compound	symmetry	case	functional	remark	surface energy [J/m²]
TiCoAl$_2$ intermetallic	R3m, No. 160	(11-20) surface, d$_{slab}$ = 5.7 Å	PBEsol	-	1.52
Sr$_3$BiS$_4$ (strontium bismuth sulfide)	I4/mmm, No. 139	(100) surface, d$_{slab}$ = 9.0 Å	PBEsol	-	0.37
Co2PdNi3	C2/m	(100) surface, 8.2 Å film	PET-OMat-S (machine-learned potential)	-	1.81
Hf$_2$AlB$_6$ (hafnium aluminum boride)	P6/mmm, No. 191	(10-10) surface, d$_{slab}$ = 18.5 Å	HSE06	doubtful: it includes the strain energy of another functional's geometry	3.58
KInSbH	R3m, No. 160	(11-20) surface, d$_{slab}$ = 13.6 Å	HSE06	-	0.38
Ru$_4$CoAl$_5$ intermetallic	P4/mmm, No. 123	(110) surface, d$_{slab}$ = 4.2 Å	PBEsol	-	2.62
HgZnSeTe	Pmn2$_1$, No. 31	(100) surface, d$_{slab}$ = 8.5 Å	r2SCAN+SOC	-	0.19
SnGeO4	C2/m	(001) surface, 22.3 Å film	SevenNet-0+D3(BJ) (machine-learned potential)	-	0.61
SrScSn intermetallic	P4/nmm, No. 129	(100) surface, d$_{slab}$ = 11.9 Å	PET-OMAD-S (machine-learned potential)	-	0.83
Cr2As	P4/nmm	(100) surface, 8.7 Å film	MS0	doubtful: it includes the strain energy of another functional's geometry	1.22
Ir$_4$Ni$_5$ intermetallic	I4/mmm, No. 139	(110) surface, d$_{slab}$ = 22.0 Å	r2SCAN	-	2.74
AuCu3-type YPd$_3$	-	(111) surface, d$_{slab}$ = 4.7 Å	HSE06	doubtful: it includes the strain energy of another functional's geometry	1.36
Fe$_2$Ni intermetallic	Pnma, No. 62	(100) surface, d$_{slab}$ = 10.0 Å	BEEF-vdW	doubtful: it includes the strain energy of another functional's geometry	2.28
CaMgYZn intermetallic	P4mm, No. 99	(110) surface, d$_{slab}$ = 7.6 Å	PBEsol	-	0.88
Ta3NbV	C2/m	(010) surface, 4.5 Å film	r2SCAN	-	2.46
MgZn2O3	P-3m1	(11-20) surface, 7.5 Å film	optB88-vdW	doubtful: it includes the strain energy of another functional's geometry	2.15
RhSn$_4$ intermetallic	P4/nbm, No. 125	(101) surface, d$_{slab}$ = 8.5 Å	PBEsol	-	0.78
HfNb$_2$TiO$_8$ (hafnium niobium titanium oxide)	Cmm2, No. 35	(100) surface, d$_{slab}$ = 10.1 Å	HSE06	doubtful: it includes the strain energy of another functional's geometry	0.68
Zr2TaGe2	P4/mbm	(101) surface, 9.9 Å film	HSE06	doubtful: it includes the strain energy of another functional's geometry	2.39
Sr$_2$AlGeP	P2$_1$/m, No. 11	(010) surface, d$_{slab}$ = 8.5 Å	HSE06	-	0.66
MnP-type IrSi	-	(110) surface, d$_{slab}$ = 9.8 Å	r2SCAN+D3(BJ)	doubtful: it includes the strain energy of another functional's geometry	2.65
SrSn$_2$Te$_3$ (strontium tin telluride)	P-3m1, No. 164	(11-20) surface, d$_{slab}$ = 4.5 Å	HISS	doubtful: it includes the strain energy of another functional's geometry	0.21
NaInSi$_2$O$_6$	C2/c, No. 15	(001) surface, d$_{slab}$ = 5.1 Å	HSE06	-	1.29
Ta$_2$CN	Cmc2$_1$, No. 36	(110) surface, d$_{slab}$ = 4.1 Å	HISS	doubtful: it includes the strain energy of another functional's geometry	2.97
Y3Ag8	C2/m	(100) surface, 9.1 Å film	HSE06	doubtful: it includes the strain energy of another functional's geometry	1.06
CaScTiPt$_2$ intermetallic	I-4m2, No. 119	(100) surface, d$_{slab}$ = 6.6 Å	LDA	doubtful: it includes the strain energy of another functional's geometry	1.50
Sc$_5$Al$_3$ intermetallic	P4/mmm, No. 123	(110) surface, d$_{slab}$ = 8.8 Å	PBEsol	-	1.42
BaMoO$_4$ (barium molybdenum oxide)	P2$_1$/m, No. 11	(001) surface, d$_{slab}$ = 14.9 Å	r2SCAN	-	0.32
Nb$_4$WGe$_3$ (niobium tungsten germanide)	I4/mcm, No. 140	(101) surface, d$_{slab}$ = 11.4 Å	vdW-DF2	doubtful: it includes the strain energy of another functional's geometry	1.36
PdPt$_2$Sb$_2$ (palladium platinum antimonide)	R-3m, No. 166	(10-11) surface, d$_{slab}$ = 10.3 Å	r2SCAN+SOC	doubtful: it includes the strain energy of another functional's geometry	1.02
Ca$_6$AuZn$_5$ intermetallic	Cmmm, No. 65	(100) surface, d$_{slab}$ = 7.7 Å	PET-OMat-S (machine-learned potential)	-	0.57
FeIr$_2$Pt intermetallic	I-4m2, No. 119	(100) surface, d$_{slab}$ = 3.8 Å	HSE06	doubtful: it includes the strain energy of another functional's geometry	2.41